PBEsol ΔSCF on r2SCAN+rVV10 geometries run on low-cristobalite SiO2 (101) facet terminated by single silanols at 4.9/nm², O atom (in a molecule with no bond to the surface; bonded to C; accepting 2 H bonds from O) of intact adsorbed 2,2,6,6-tetramethyl-3,5-heptanedione (enol), adsorption density 0.61 nm⁻² (remark: its lab check passed, but had no case like this) finished: O 1s core-level binding energy (CLBE, from the surface's pre-adsorption vacuum level, aligned to one measured peak) = 537.84 eV, O 1s binding energy shift relative to the substrate peak = -0.10 eV